DFT results

The recoil ejection of AlF from the surface of initially clean Al(110) surface with F at a coverage of 8.9 × 10¹⁴ cm⁻² (kick along the outward normal to the group AlF as a whole, which has 4 Al-F and 1 Al-Al bonds to the surface and whose Al lies 1.43 Å below the highest atom, 0.90 nm² cell at 0 K, one trajectory after a recoil of 11.63 eV) was studied in r²SCAN molecular dynamics, where its normal kinetic energy of AlF at 7.77 fs equals 10.10 eV, its normal kinetic energy of AlF at 15.92 fs equals 7.44 eV, its normal kinetic energy of AlF at 26.68 fs equals 5.31 eV, its normal kinetic energy of AlF at 37.68 fs equals 4.09 eV, its normal kinetic energy of AlF at 50.56 fs equals 2.98 eV and its normal kinetic energy of AlF at 65.28 fs equals 2.07 eV.